Calculated properties

compound  space group  functional  remark  me* [m₀]
MgSb2F8  C2/m  r²SCAN+D3(BJ)  doubtful  1.33
Sc3InS6  R3  DFT-PBEsol  -  0.72
Au2InGaS4  I-4  hybrid DFT (HSE06)  -  0.10
orthorhombic CsRbK2Zn2O4  Amm2  DFT (r2SCAN)  -  0.59
rhombohedral CuSiSbS  R3m  hybrid DFT (HSE06)  -  0.24
KRhS2  R-3m  TASK  -  0.56
monoclinic Be2Si2P3Bi  C2  DFT (r2SCAN)  -  0.24
tetragonal BeCdSi2P4  I-4  DFT (LDA)  -  0.34
tetragonal In2Ga3N5  I-4m2  optB88-vdW  -  0.07
BaGeTeO6  P-6c2  vdW-DF2  -  0.48
SrCa2TeO6  R-3  r²SCAN+D4  -  0.50
RbKLiRhH6  P3m1  DFT-PBEsol  -  0.91